Calculated properties

| Crystal | Space group | Case | Theory | Remark | Result |
|---|---|---|---|---|---|
| OH-terminated α-cristobalite SiO<sub>2</sub>(101) bearing 4.9 single Si–OH groups per square nanometer | - | O atom (in C4H10GaO3; bonded to 2 O) of the adsorbed product of the step O-GaEt2* + O3 → O-GaEt(CH2CH2-OOOH)* (earlier: GaEt3 binds at O-H and loses Et as C2H6), θ = 0.61 nm⁻² | r2SCAN ΔSCF on r2SCAN+rVV10 geometries | not checked against measurements; the product may have lower forms; less sure, as electrons probably drifted into a level that the hole pulls down | oxygen 1s core-level binding-energy shift relative to O bonded to 2 O in gaseous O<sub>3</sub> -6.88 eV; O 1s CLS, final-state (screening) term, relative to O bonded to 2 O in gaseous O<sub>3</sub> -2.25 eV |
| otherwise H-covered 4H-SiC(000-1) | - | reaction B(CH3)3(g) → B(CH3)2* + CH3* (dissociative adsorption) at two neighbouring top atoms (bare C and bare C), 0.98 nm² cell | ωB97M-V//r2SCAN+rVV10 | not checked against measurements | energy of the product relative to the separated reactants -4.15 eV |
| reaction Al(Me-amd)(CH3)2* → Al(Me-amd)(CH3)* + CH3* on Cu(111) | - | Me-amd: N,N'-dimethylacetamidinate | harmonic transition-state theory on rev-vdW-DF2 | this method missed its lab check on barriers | log10 of the reaction probability per gas-surface collision at 300 °C -2.2 |
| Sn on Ga's site near the interface of amorphous Al2O3 on amorphous InGa3Zn2O8 | - | 2.2 Å into the amorphous InGa3Zn2O8 from interface 1, at a site bonded to 4 O, Fermi level at the VBM of amorphous InGa3Zn2O8, against grey Sn and α-Ga | HSE06 hybrid DFT | one site in one model; a hybrid's energy for a metal is a doubtful reference; not checked against measurements | formation energy for a defect charge of +1 -1.46 eV |
| the reaction Ti(CH2)* → Ti* + CH2* on Si/Ti-terminated Ti5Si3(0001) | - | - | RPBE//rev-vdW-DF2 | the program warned about an electronic state; the saddle has no imaginary mode on a rigid slab | transition-state energy relative to the adsorbed reactant 0.05 eV |
| wurtzite Al<sub>0.67</sub>Sc<sub>0.33</sub>N(0001) film sandwiched between Ti-terminated TiN(111) electrodes under short-circuit conditions | - | 8 cation planes thick, ordered alloy with zigzag chains of the rarer cation, rock-salt TiN strained to fit the film, abrupt single-domain model, with 1/3 H added for each outermost cation at its top interface, polarized toward the top interface, at the interface that the polarization points away from | r2SCAN+rVV10 | not checked against measurements; the electrode is strained by up to 5.6% | N<sub>contacts</sub>/A for N(film)–Ti(electrode) 25.3 per nm²; shortest distance from a film nitrogen atom to an electrode titanium atom 2.22 Å; average N(film)–Ti(electrode) contact distance 2.31 Å; N<sub>contacts</sub>/A for Al(film)–Ti(electrode) 14.5 per nm²; shortest distance from a film aluminum atom to an electrode titanium atom 2.63 Å; average Al(film)–Ti(electrode) contact distance 2.87 Å |
| cubic Y2O3 | Ia-3 | Cu on Y's site, charge 0, spin 1, on the Y site with 6 O at a mean 2.28 Å, about S6 symmetry, nucleus: Cu with 6 O at 2.13 Å, part of the defect and with the most spin | HSE06 hybrid DFT | transition-metal guests' couplings missed their lab check; much of the isotropic part may be the PAW potential's error; the orbital term is left out, and may be large | ⁶³Cu isotropic hyperfine constant -310 MHz |
| intermediate of the gas-phase ligand exchange Cu(hfac)(vtms) + BH3 → CuH(vtms) + BH2OC(CF3)(CHC(CF3)(O)) | - | singlet, with both the old and the new bonds; hfac: hexafluoroacetylacetonate, vtms: vinyltrimethylsilane, SiC5H12 | ωB97X-D3(BJ) | - | entropy change from the isolated reactants at 298 K and 1 bar -159.7 J/(mol K); Cu–B bond length (additional bond between the reactants) 2.16 Å; Mayer bond order of the additional Cu–B bond between the two reactants 0.37; Cu–H bond length (additional bond between the reactants) 1.88 Å; Mayer bond order of the additional Cu–H bond between the two reactants 0.22; Hirshfeld fragment charge (first reactant) 0.30 e |